Computed values

AlP (F-43m) with Zn on 3.12% of the Al sites (7.6×10²⁰ cm⁻³), periodic array of neutral dopants, at the undoped r2SCAN lattice by DFT-r2SCAN (remark: the same calculation in HSE06 missed its lab check) => spin-orbit correction to the optical mass of the rigid-band host at equal hole concentration 5 %
GaP (F-43m) with Zn on 6.25% of the Ga sites (1.5×10²¹ cm⁻³), periodic array of neutral dopants, at the undoped r2SCAN lattice by DFT-r2SCAN (remark: the same calculation in HSE06 missed its lab check) => spin-orbit correction to the optical mass of the rigid-band host at equal hole concentration 3 %